Computed values

Formula; Space group; System; Functional; Remark; Result
SnSi3; Pmmn; (100) surface, 10.1 Å film, hydrogen-capped; HISS+SOC; -; E_vac − E_VBM 5.24 eV
Ga2Y4N; -; (001) film, film thickness ~15 Å, plane indexed on the ordered lattice, In replacing the outermost Y atoms; PBEsol; -; "mean NN distance 2.537 Å; thickness t measured between outermost atomic centres 12.09 Å; shortest interatomic distance between a substituted site and the remainder of the film 2.614 Å"
VMo3Te8; #187; Se-on-Te substitution (site 3 of 4), substituted fraction x = 1/24; HSE06; doubtful: it includes the strain energy of another functional's geometry; substitution energy -0.52 eV
Y2Nb2C3; P-1; neutral Nb interstitial, 35-atom cell; r2SCAN; -; mean density of states in a window of roughly ±0.4 eV centred on E_F 0.434 states/eV per atom
(010)-oriented ordered WSi1.5Ge0.5 surface; #38; 6.9 Å thick film; PBEsol; -; γ_surf 2.35 J/m2
(100)-oriented Mg2BaSi2 surface; #139; 9.2 Å thick film; MVS; -; work function 2.95 eV
La2Rh3Zn; R-3m; neutral H interstitial, 24-atom cell; BEEF-vdW; -; mean density of states in a window of roughly ±0.4 eV centred on E_F 0.452 states/eV per atom
Sc6CrTe2; P-62m; -; PBEsol; -; mean density of states in a window of roughly ±0.4 eV centred on E_F 0.805 states/eV per atom
MnAs2F12; #2; sheet, 2-layer slab; r2SCAN+rVV10; -; cleavage energy E_cl 0.24 J/m2
Ni11CoFe4; #12; neutral Ni vacancy (site 2 of 5), 48-site supercell; PBEsol; -; "mean density of states in a window of roughly ±0.4 eV centred on E_F 0.831 states/eV per atom; degree of spin polarisation around E_F -55.38 %; total magnetic moment per cell 58.76 Bohr magnetons; largest atomic spin magnetic moment 2.904 Bohr magnetons"
Ti2TaRu3; Cmmm; -; PBEsol; -; cell volume per atom 14.6 A^3/atom
NiRu3Mo2; #187; -; MACE-MPA-0 (machine-learned potential); -; "c44 72.94 GPa; ν (Hill average) 0.345; aggregate compressional wave velocity V_P 5.871 km s⁻¹; polycrystalline transverse sound velocity 2.853 km s⁻¹; θ_D from the mean sound velocity 395.2 K"
RhCr; #123; -; MACE-MPA-0 (machine-learned potential); -; lowest optical phonon frequency at Γ (imaginary shown as negative) 151.2 cm^-1
Li6AsSb; P-6m2; neutral F interstitial, 24-atom cell, from the pure elements; HSE06; doubtful: it includes the strain energy of another functional's geometry; formation energy E_f -3.89 eV
(100)-oriented ScLa2Ge2 surface; #127; 11.2 Å thick film; LDA; -; calculated VBM–CBM gap 0.00 eV
Nb6TaC3N4; #8; -; r2SCAN; -; mean density of states in a window of roughly ±0.4 eV centred on E_F 0.459 states/eV per atom
Co4IrTa; #216; Fe-on-Co substitution, substituted fraction x = 1/16; PBEsol; -; "mean density of states in a window of roughly ±0.4 eV centred on E_F 1.304 states/eV per atom; degree of spin polarisation around E_F -44.44 %; total magnetic moment per cell 21.58 Bohr magnetons; largest atomic spin magnetic moment 2.181 Bohr magnetons"
Al5Co4Mn; #123; -; PBEsol+SOC; -; "mean density of states in a window of roughly ±0.2 eV centred on E_F 0.482 states/eV per atom; largest atomic spin magnetic moment 1.933 Bohr magnetons; largest absolute orbital contribution to an atom's magnetic moment 0.035 Bohr magnetons"
(001)-oriented CeSF surface; #129; 13.8 Å thick film; PBEsol; -; "mean density of states in a window of roughly ±0.2 eV centred on E_F 2.241 states/eV per atom; degree of spin polarisation around E_F 97.00 %; largest atomic spin magnetic moment 0.903 Bohr magnetons"
Al2Zn4Sc3; #12; -; PBEsol; -; incompressibility 87 GPa
Mg2In2La2PtLi; P1; -; HSE06; doubtful: it includes the strain energy of another functional's geometry; mixing energy relative to Mg4La2PtLi and In4La2PtLi in the Amm2 structure -47.60 meV per atom
Al3Mn4Ta; #123; -; PBEsol; -; "mean density of states in a window of roughly ±0.2 eV centred on E_F 0.888 states/eV per atom; degree of spin polarisation around E_F -78.00 %; polycrystalline shear modulus in the Voigt-Reuss-Hill approximation 82.56 GPa; Young's modulus E in the Hill approximation 214.9 GPa; c11 255.9 GPa; c12 155.4 GPa"
CoRu8Mo5; #8; -; r2SCAN; -; mean density of states in a window of roughly ±0.4 eV centred on E_F 0.961 states/eV per atom
(110)-oriented Al5Ni2Pt2Rh surface; #123; 8.3 Å thick film; r2SCAN; -; work function 4.85 eV